When MgLa2SiO6 (I4/m) is calculated with LDA, the calculated VBM–CBM gap is 3.40 eV.
When FrCs4HBr4 (I4/m) (+1.5% uniaxial strain along [100]) is calculated with r2SCAN (remark: without LO-TO splitting), the maximum zone-center phonon frequency (no LO-TO splitting) is 399 cm^-1.
We ran PET-OMAD-S (machine-learned potential) on VGeSb (I4mm) (on the lattice of VGeAs) (remark: without LO-TO splitting) and found that its maximum zone-center phonon frequency (no LO-TO splitting) is 304 cm^-1.
We ran r2SCANh on GaAl2BN4 (I-42m) (-2% biaxial strain in the (001) plane) and found that its calculated VBM–CBM gap is 4.50 eV.